Q: What does r²SCAN give for Mg$_2$SeS (R3m)?
A: The magnetic moment is 0.00 μB/atom.

Task: estimate the r²SCAN result for Ru$_8$Rh (I4/mmm).
Answer: bulk modulus 329 GPa

Task: estimate the r²SCAN result for Sr$_6$In$_2$N (P-1).
Answer: shear modulus 16 GPa and Young's modulus 40 GPa

Task: estimate the r²SCAN result for CuMgO2 (Cmme).
Answer: ρ$_{calc}$ 5.28 g/cm³, decomposition energy (negative if stable) 38 meV atom⁻¹ and cohesive energy (E$_{coh}$) 4.66 eV atom⁻¹

Task: estimate the isotropic Eliashberg theory in r2SCAN result for V$_4$AlC$_3$ MAX phase.
Answer: isotropic Migdal–Eliashberg critical temperature 0.0 K

Q: What does HSE06 give for Hg$_2$ZnTe$_3$ (Cc)?
A: The κ$_{ph}$ at room temperature along the most thermally conductive direction, from the BTE at the HSE06 level is 1.35 W/(m·K).

Task: estimate the r²SCAN result for the (10-13) surface of HfZr (P-6m2).
Answer: surface energy σ 2.05 J/m^2

Q: What does r2SCAN+rVV10 give for the (102) surface plane of AgCu$_2$SbS$_4$ (I-4)?
A: The surface energy σ is 0.47 J/m^2.

Q: What does r²SCAN give for CrGa$_2$ (P4/mmm)?
A: The heat of formation is -0.08 eV atom⁻¹.

Task: estimate the r²SCAN result for ScTi$_4$N$_5$ (Immm).
Answer: r2SCAN superconducting gap anisotropy on the Fermi surface 52 %, clean-limit coherence length (r2SCAN) 59 nm, r2SCAN London penetration depth λ$_L$ in the clean limit 42 nm, electron–phonon coupling constant times mean square phonon energy in r2SCAN 1154 meV² and Allen-Dynes logarithmic average frequency ω$_{ln}$ calculated with the r2SCAN functional 32.6 meV

Task: estimate the r²SCAN result for the (100) surface plane of 9M-BaIrO$_3$.
Answer: surface energy σ 0.78 J/m^2

Q: What does r2SCAN+rVV10 give for Si$_2$BP (I-42d)?
A: The bulk modulus is 127 GPa.

Task: estimate the r²SCAN result for B3 BeTe.
Answer: heat of formation -0.47 eV atom⁻¹

Task: estimate the an optimally tuned hybrid (PBE-based, with a spin-orbit correction) result for Zn$_4$SeS$_3$ (R3m).
Answer: theoretical smallest vertical gap minus fundamental gap at the optimally tuned hybrid level 0.00 eV

Q: What does r2SCAN+rVV10 give for the (110) facet of Cs2NaBiBr6 (Fm-3m) (remark: may be polar)?
A: The surface energy σ is 0.62 J/m^2.

Q: What does Boltzmann equation in r2SCAN, with O's mass set to 40 give for LaGdO$_2$ (R-3m) (temperature: 300, grain: 50, mass of: O, mass: 40.0) (remark: without scattering by electrons or spins; metallic, and in good metals electrons carry most of the heat; the lattice part leaves out scattering by electrons, so may be too high)?
A: The b-direction κ$_{ph}$ at room temperature from the Peierls–Boltzmann equation at the r²SCAN level, with one element assigned a different atomic mass is 13.55 W/(m·K), the phonon thermal conductivity in the c direction at room temperature from the BTE with r2SCAN force constants and one element assigned a different mass is 9.50 W/(m·K) and the κ$_l$,avg (T = 300 K, grain size 50 nm, BTE/r2SCAN, mass of one species altered) is 6.41 W/(m·K).

Task: estimate the r²SCAN result for RuPt$_3$ (P4/nmm).
Answer: volume 14.8 Å3/atom

Task: estimate the r2SCAN+U result for the (110) surface plane of MgMo$_2$O$_4$ (Fd-3m) (remark: may be polar).
Answer: surface energy σ 1.89 J/m^2

Q: What does perturbation theory (r2SCAN) give for AgMg2InS4 (Pmn21) (temperature: 600, bands: hse06, carriers: electrons, doping: 19)?
A: The clamped-ion permittivity ε$_∞$ used for AMSET transport calculations is 4.8.

Q: What does HSE06 give for Ga$_4$GeBi$_2$Te (I-42m)?
A: The theoretical energy band gap is 0.00 eV.

Task: estimate the r²SCAN result for the (110) surface plane of OsIr$_3$ (Pm-3m).
Answer: surface energy σ 3.16 J/m^2

Task: estimate the HSE06 result for GaSbO$_4$ (Cmmm).
Answer: theoretical energy band gap 3.16 eV

Q: What does isotropic Eliashberg theory in r2SCAN give for MgPd (P4/mmm)?
A: The isotropic Eliashberg T$_c$ (r2SCAN) is 0.0 K.

Q: What does r2SCAN+rVV10 give for As$_2$TeSe$_2$ (R3m)?
A: The volume is 24.7 Å3/atom.

Task: estimate the r²SCAN result for Ca2Ga2S5 (Pbca).
Answer: Λ$_{50}$ at room temperature (phonon BTE, r2SCAN) 5.4 nm and four-phonon contribution to the total scattering rate of heat-carrying phonons at room temperature (BTE, r2SCAN) 22.5 %

Q: What does an optimally tuned hybrid with spin-orbit coupling give for BaCuSiTe$_3$ (Pc)?
A: The theoretical energy band gap is 2.45 eV.
Experimentally, BaCuSiTe3 (monoclinic) has a band gap of 1.65 eV.

Task: estimate the Meep, on r2SCAN+U with the gap of HSE06 result for Ti2VO4 (C2/m).
Answer: wire-grid polarisation extinction ratio for 365 nm light 4.6 dB and wire grid polarizer transmission (365 nm) 78 %

Q: What does r²SCAN give for PbGeTeO$_6$ (P312)?
A: The shear modulus is 53 GPa and the Young's modulus is 138 GPa.

Q: What does r²SCAN give for SmFe2Ge2 (I4/mmm) (remark: 4f moments left out)?
A: The magnetic moment is 1.06 μB/atom.

Task: estimate the HSE06 result for SiTeS (P2$_1$/c).
Answer: theoretical energy band gap 2.67 eV

Task: estimate the r²SCAN result for the (011) surface of Cu2Se3 (Pmma).
Answer: surface energy σ 0.26 J/m^2

Q: What does HSE06 give for Cd$_4$SeS$_3$ (R3m)?
A: The κ$_{ph}$ at room temperature along the most thermally conductive direction, from the BTE at the HSE06 level is 10.19 W/(m·K).